First-principles data

bare GaAs(110), reaction H2S → SH* + H* (dissociative adsorption), 1.35 nm² cell
functional: HSE06-D3(BJ)//r2SCAN+rVV10
remark: r2SCAN+rVV10 missed its lab check on barriers
activation barrier from the adsorbed state: 1.05 eV
energy of the transition state above the separated reactants: 0.09 eV
reverse barrier: 1.14 eV

adsorbate-free InAs(001)-β2(2×4), reaction H2(g) → H* + H* (dissociative adsorption) at the two atoms of one dimer (bare As and bare As), dimer in the top layer, surface cell of 2.96 nm²
functional: RPBE//r2SCAN+rVV10
remark: r2SCAN+rVV10 missed its lab check on barriers
activation barrier from the adsorbed state: 2.20 eV
energy of the transition state above the separated reactants: 2.25 eV
reverse barrier: 1.36 eV
maximum uphill energy along the reaction pathway, from any state to any later one: 2.25 eV

Y$_{2}$O$_{3}$ with an amorphous structure, reaction Y-O + H2 → Y-H + H-O of one molecule with one Y-O bond, for one 2.29 Å Y–O bond chosen for its low-energy transition state, attacked Y coordinated by 6 O, leaving O by 3 Y, Y–O–Y angles 104° and 151° to that bond
functional: rev-vdW-DF2 on r2SCAN+rVV10 geometries
remark: barely checked against measurements; a learned potential made the glass; probably about 0.2 eV too low, to judge by coupled cluster on molecules; the search is unsure in glasses with a metal; includes the molecule's move from another atom, where it may react more easily; next to no barrier is left with zero-point energy; the attacked bond doesn't fully break
ΔE‡ relative to the molecule's lowest minimum beside the bond: 0.05 eV

InN (10$\bar{1}$0) surface, otherwise clean, reaction In(CH3)3(g) + NH2* → NH(In(CH3)2)* + CH4(g) (exchange with a surface group; the two bonds swap partners) at a surface In atom, with an H-terminated N neighbour, 1.61 nm² supercell
functional: RPBE//r2SCAN+rVV10
remark: not checked against measurements; other bonds change too; the surface rearranged as it relaxed
ΔE‡ (from the start of the path): 1.63 eV
energy of the transition state above the separated reactants: 0.77 eV
ΔE‡_rev (adsorbed products): 1.56 eV

dimer-reconstructed Si(100)-(2×1) surface with each dimer atom capped by one Cl, etch step (*O)2(*SiCl)SiCl + Cl(g) → (*O)2SiCl2 + *SiCl• (Cl• breaking the Si-Si dimer bond; O inserted in two of its back bonds), simulation cell with a 1.18 nm² cross-section parallel to the surface
functional: HSE06-D3(BJ)//r2SCAN+rVV10 with a ωB97M-V cluster correction
remark: r2SCAN+rVV10 missed its lab check on barriers; a lower path may exist; its electronic state is in doubt; semilocal DFT tends to lower or remove radicals' barriers
intrinsic activation energy (relative to the adsorbed reactant): 0.62 eV
reverse barrier: 2.48 eV

a-SiO$_{2}$ (4.1 OH/nm²), etch step (*O)SiF3 + HF(g) + MeOH(g) → *OH + CH3OH(g) + SiF4(g) (HF breaking the last Si-O back bond, with MeOH as the proton's relay; once the site has reacted with 2 HF), scission of the 1.60 Å bond at the Si with starting bonds Si-F 1.56, 1.57, 1.57 Å and Si-O 1.60 Å, in-plane cell area 1.45 nm²
functional: HSE06-D3(BJ)//r2SCAN+rVV10 with a CCSD(T) cluster correction
remark: r2SCAN+rVV10 missed its lab check on barriers; a higher saddle may lie on the way; a lower path may exist; one patch of a glass that a learned potential made; one site of one small amorphous model; the saddle covers only a later part of the step; the surface is metastable, as it has a lower form
E$_{act}$ (measured from the beginning of the reaction pathway): 0.90 eV
ΔE$_{TS}$ vs. isolated reactants: -0.28 eV

β-Si$_{3}$N$_{4}$(0001) surface with 6.0 NH$_{2}$ groups and 6.0 NH groups per nm², etch step (*N)2(*NH)Si(CF3) + HF(g) + H2O(g) → (*N)2SiF(CF3) + *NH2 + H2O(g) (HF breaking the Si-N back bond (to *NH), with H2O as the proton's relay), computational cell spanning 1.50 nm² in the surface plane
functional: HSE06-D3(BJ)//r2SCAN+rVV10 with a ωB97M-V cluster correction
remark: r2SCAN+rVV10 missed its lab check on barriers; a lower path may exist; a proton is already shared or passed in the adsorbed state; the path runs on past a lower adduct
energy barrier from the adsorbed reactants to the transition state: 2.38 eV
overall barrier height (greatest energy of any state above any preceding one, desorption steps included): 2.56 eV

chlorinated α-Al$_{2}$O$_{3}$(0001) (terminal Cl: 5.1 per nm², bridging OH: 5.1 per nm²), reaction O-H* + SiH2(NEt2)2 → O-SiH2(NEt2)* + HNEt2 (first ligand exchange), cell cross-section 1.37 nm² parallel to the surface
functional: rev-vdW-DF2//r2SCAN+rVV10
remark: r2SCAN+rVV10 missed its lab check on barriers
energy barrier from a local minimum to a saddle point, largest along the path: 2.23 eV
energy of the transition state above the separated reactants: 0.48 eV
activation energy of the reverse step, largest rise from a minimum to a saddle: 2.35 eV